DFT results

The reaction WF6 → WF5* + F* (with further changes of bonds) on model Ru native oxide: disordered RuO2 overlayer on Ru(0001), 3.8 OH per nm² (1.57 nm² cell) was studied in rev-vdW-DF2//r²SCAN+rVV10 (remark: r2SCAN+rVV10 missed its lab check on barriers; includes a rearrangement of the surface; its electronic state is in doubt; one patch of a glass that a learned potential made), where its Ea from the adsorbed state equals 0.50 eV.
The reaction H* + H* → H2(g) (recombinative desorption) at two bonded surface atoms (Si-H and Si-H) on H-covered Si(110) (1.25 nm² cell) was studied in HSE06-D3(BJ)//r²SCAN+rVV10 with a CCSD(T) cluster correction (remark: r2SCAN+rVV10 missed its lab check on barriers), where its E_act equals 3.08 eV and its activation energy of the reverse reaction starting from the adsorbed products equals 0.86 eV.
Within RPBE//r²SCAN+rVV10, the etch step (*Ge)(*GeH)2GeH + HBr(g) → (*Ge)(*GeH)2GeBr + H2(g) (HBr replacing H) on Ge(110), with one H on each top Ge atom (1.36 nm² cell) (remark: r2SCAN+rVV10 missed its lab check on barriers) is found to have an energy barrier from the adsorbed reactants to the transition state of 1.13 eV, an ETS (relative to separated reactants) of 1.19 eV and a reverse barrier height measured from the adsorbed product state of 0.98 eV.
The etch step CH3Cl(g) → CH3 (on 1 O) + Cl (on 2 Hf) (CH3Cl breaking its C-Cl bond) on bare monoclinic HfO2(001) (1.06 nm² cell) was studied in ωB97M-V//r²SCAN+rVV10 (remark: not checked against measurements; the surface is metastable, as it has a lower form), where its intrinsic activation energy (relative to the adsorbed reactant) equals 1.93 eV, its ETS relative to the separated reactants equals 1.01 eV and its reverse barrier equals 3.15 eV.
The reaction O-Si(nPr)Cl2* + H2O + H2O → O-Si(nPr)Cl(OH)* + HCl + H2O (co-reactant's ligand exchange; following O-H* + Si(nPr)Cl3 → O-Si(nPr)Cl2* + HCl; the grafted Si is bonded to one O of the surface) on α-cristobalite SiO2(101) with 4.9 single silanols per nm² (1.63 nm² cell) was studied in rev-vdW-DF2//r²SCAN+rVV10 (remark: r2SCAN+rVV10 missed its lab check on barriers; a higher saddle may lie on the way; a lower path may exist), where its activation barrier from the adsorbed state equals 0.94 eV, its TS energy vs. separated reactants equals -0.19 eV, its activation energy of the reverse reaction starting from the adsorbed products equals 0.80 eV and its max(Ej − Ei) over all states i and later states j of the reaction path, including the desorbed state equals 0.94 eV.
The etch step COF2(g) → COF (on 1 Al and 1 N) + F (on 1 Al) (COF2 breaking its C-F bond) on bare (10-10) surface of AlN (0.93 nm² cell) was studied in r²SCAN+rVV10 (remark: not checked against measurements; no saddle was found), where its E_act (measured from the beginning of the reaction pathway) equals 0.00 eV.
Within ωB97M-V//r²SCAN+rVV10, the reaction GeH4(g) + Cl* → H* + GeH3Cl(g) (exchange with a surface group; the two bonds swap partners) at a surface Si atom on Si0.5Ge0.5(001)-2×1 with Cl surface coverage, in-plane lattice constant fixed to that of Si (ε = −2.0%) (2.36 nm² cell) (remark: not checked against measurements; one random arrangement of the alloy) is found to have an activation barrier from the adsorbed state of 1.58 eV, a TS energy vs. separated reactants of 1.44 eV, an activation energy of the reverse reaction starting from the adsorbed products of 1.42 eV and a max(Ej − Ei) over all states i and later states j of the reaction path, including the desorbed state of 1.58 eV.
Within RPBE//r²SCAN+rVV10, the etch step *AlF3 + HF(g) → *AlF3-F + H (on 1 O) (HF splitting its H-F bond) on fluorinated α-Al2O3(0001), with 15.3 bridging F per nm² (1.37 nm² cell) (remark: not checked against measurements; a lower path may exist; a surface atom is also pulled from its site) is found to have an energy barrier from the adsorbed reactants to the transition state of 4.35 eV and an ETS (relative to separated reactants) of 4.37 eV.
Within ωB97M-V//r²SCAN+rVV10, the reaction O-H* + MoOCl4 → O-MoCl4(OH)* on a-MoO3 surface (4.1 OH nm⁻²) representing the native oxide of molybdenum (1.46 nm² cell) (remark: r2SCAN+rVV10 missed its lab check on barriers; from a constrained structure, not a true saddle; one patch of a glass that a learned potential made) is found to have an Ea from the adsorbed state of 1.63 eV and an apparent activation energy relative to the separated reactants of 0.76 eV.
The reaction Cl* + H* → HCl(g) (recombinative desorption) at the two atoms of one dimer (Ge-Cl and Ge-H) on otherwise clean Ge0.875Sn0.125(001)-2×1 with its in-plane lattice constant fixed to that of Ge (strain −1.9%) (2.56 nm² cell) was studied in RPBE//r²SCAN+rVV10 (remark: r2SCAN+rVV10 missed its lab check on barriers; one random arrangement of the alloy), where its E_act equals 1.40 eV, its activation energy of the reverse reaction starting from the adsorbed products equals 0.12 eV and its max(Ej − Ei) over all states i and later states j of the reaction path, including the desorbed state equals 1.40 eV.
The reaction Hf(MeCp)2Me2 → Hf(MeCp)2Me* + Me* (Hf(MeCp)2Me2 = dimethylbis(methylcyclopentadienyl)hafnium) on bare Pt(111) slab (1.07 nm² cell) was studied in RPBE//r²SCAN+rVV10 (remark: r2SCAN+rVV10 missed its lab check on barriers; a lower, reacted state exists; its electronic state is in doubt), where its Ea from the adsorbed state equals 0.61 eV.
Within optB88-vdW//r²SCAN+rVV10, the reaction iPrOH → OiPr* + H* (by O-H scission, opening one of the surface's Si-N bonds; iPrOH = isopropanol) on amorphous Si3N4 film surface with NH2 and NH site densities of 4.3 and 4.3 nm⁻², respectively (1.16 nm² cell) (remark: r2SCAN+rVV10 missed its lab check on barriers; its edge-sharing tetrahedra may be unusually reactive; one patch of a glass that a learned potential made; the slab has a lower form) is found to have an Ea from the adsorbed state of 1.28 eV and an apparent activation energy relative to the separated reactants of 0.33 eV.